First-principles data

Compound & Case & Functional & Remark & Result \\
\hline
Mo(110), with half a layer of O in threefold hollows (2×1) & intact adsorbed SiH2I2, coverage 0.89 per nm² & r²SCAN on r²SCAN+rVV10 geometries & at best metastable, as a reacted form is lower & work function with the adsorbate 4.20 eV \\
aqueous Si(OH)3-C(SiH3)3 & before any attack on the bond shown by the dash & B3LYP-D4/C-PCM & - & Si-C distance (bond to the leaving group) 1.853 Å \\